DFT results

formula, space group, theory, evGW0 direct band gap [eV]
hexagonal LiClO₄·3H₂O, P6₃mc, evGW0 from r2SCAN, 10.23